Computed values

CrB-type zirconium monosilicide, partner: GaN(10-10), face: (0 1 0) / r2SCAN+rVV10 / r2SCAN+rVV10 work of adhesion to GaN(10−10): 2.51 J/m^2 / wetting ratio W_ad/2γ with GaN(10−10) (r²SCAN+rVV10): 0.53 / specific interfacial energy σ with the (10−10) face of GaN calculated using r2SCAN+rVV10: 1.95 J/m^2
CrB-type molybdenum monoboride, partner: GaN(10-10), face: (0 2 1) / r2SCAN+rVV10 / r2SCAN+rVV10 work of adhesion to GaN(10−10): 2.84 J/m^2 / wetting ratio W_ad/2γ with GaN(10−10) (r²SCAN+rVV10): 0.39 / specific interfacial energy σ with the (10−10) face of GaN calculated using r2SCAN+rVV10: 2.88 J/m^2
η-Ti3N2 [R-3m], partner: GaN(10-10), face: (0 1 8) / r2SCAN+rVV10 / r2SCAN+rVV10 work of adhesion to GaN(10−10): 2.55 J/m^2
Nb3N2 (niobium nitride) [P6322] / r2SCAN+rVV10 / r2SCAN+rVV10 work of adhesion to GaN(10−10): 3.30 J/m^2 / specific interfacial energy σ with the (10−10) face of GaN calculated using r2SCAN+rVV10: 1.72 J/m^2 / wetting ratio W_ad/2γ with GaN(10−10) (r²SCAN+rVV10): 0.56
intermetallic PdInSn [Fmmm] / r2SCAN+rVV10 / r2SCAN+rVV10 work of adhesion to GaN(10−10): 1.19 J/m^2 / wetting ratio W_ad/2γ with GaN(10−10) (r²SCAN+rVV10): 0.64